* Hg2Zn3Se2STe2 (P1, #1), ordered, space group P1, 59% unlike pairs: PBEsol+D3(BJ) (remark: doubtful: it includes the strain energy of another functional's geometry) relative energy vs. the Cm ordering with 46% heteroatomic pairs 2.814 meV atom⁻¹